Computed values

A surface Al atom (bonded to F and 3 O, and to N of the adsorbate; 1.6 Å below the adsorbate-free surface's top heavy atom) beside intact adsorbed SiH(NMe2)3 on amorphous Al2O3 with 7.2 F per nm² (coverage 0.90 per nm²) was studied in r²SCAN ΔSCF on r²SCAN+rVV10 geometries (remark: its lab check passed, but had no case like this; one small patch, and a learned potential made the glass; the surface is metastable, as it has a lower form; its calibration, in a metal, may not carry over), where its Al 2p3/2 core-level binding energy (CLBE, from the surface's pre-adsorption vacuum level, aligned to one measured peak) equals 81.56 eV. Within r²SCAN ΔSCF on r²SCAN+rVV10 geometries, a surface Al atom (bonded to 3 N, and to N of the adsorbate; level with the adsorbate-free surface's top heavy atom) beside intact adsorbed HNMe2 on bare (10-10) face of AlN (surface concentration Γ = 1.08 nm⁻²) (remark: its lab check passed, but had no case like this; its calibration, in a metal, may not carry over) is found to have an Al 2p3/2 core-level binding energy (CLBE, from the surface's pre-adsorption vacuum level, aligned to one measured peak) of 77.77 eV. An Al atom (bonded to H and N, and to 2 Ru of the surface) of intact adsorbed AlH3(NMe3) on bare (110) face of RuAl (surface concentration Γ = 1.00 nm⁻²) was studied in PBEsol ΔSCF on r²SCAN+rVV10 geometries (remark: its lab check passed, but had no case like this; partly dissociated, with a bond stretched by over 18%; its calibration, in a metal, may not carry over), where its Al 2p3/2 XPS peak position on a Fermi-referenced binding-energy scale calibrated with one measured line equals 72.71 eV.